Computed values

Crystal & Symmetry & Functional & Shear modulus of elasticity [GPa] & Elastic modulus [GPa] & Poisson coefficient & Density [g/cc] & Incompressibility K [GPa] & Universal elastic anisotropy (AU) \\
\hline
LaMo2O6 & P2_1 & r2SCAN+U & 46.3 & 124 & 0.34 & 5.64 & 125 & 1.0 \\
Sc3Ru3As2P & P-62m & r2SCAN meta-GGA & 98.6 & 248 & 0.26 & 7.29 & 171 & 0.01 \\
Mn2FeNbO6 & R3 & r2SCAN+U & 65.9 & 175 & 0.33 & 5.27 & 164 & 0.31 \\
Sc2VC3 & Pbam & r2SCAN meta-GGA & 127 & 311 & 0.23 & 4.29 & 189 & 0.12 \\
X1-Ho2SiO5 & - & r2SCAN meta-GGA & 64.3 & 169 & 0.32 & 7.41 & 152 & 0.49 \\
Sc4Mg3Ni & P4/mmm & r2SCAN meta-GGA & 30.4 & 77.7 & 0.28 & 3.01 & 58.0 & 2.0 \\
Y3RhSe2 & Immm & r2SCAN meta-GGA & 38.6 & 99.1 & 0.28 & 6.03 & 76.0 & 0.29 \\
Pt2AgAu & R-3m & r2SCAN meta-GGA & 53.2 & 146 & 0.38 & 17.8 & 194 & 1.6 \\
Cu(BF4)2 & C2/m & r2SCAN+rVV10 & 9.6 & 24.5 & 0.28 & 3.14 & 14.6 & 3.0 \\
Y2MgCoO6 & P2_1/c & r2SCAN+U & 78.3 & 205 & 0.31 & 5.54 & 179 & 0.67 \\
HgCdSe2 & Pmn21 & r2SCAN+rVV10 & 13.0 & 36.2 & 0.39 & 6.81 & 53.3 & 0.29 \\
BiGaO2S & P4mm & r2SCAN meta-GGA & 45.4 & 120 & 0.32 & 7.05 & 105 & 1.5 \\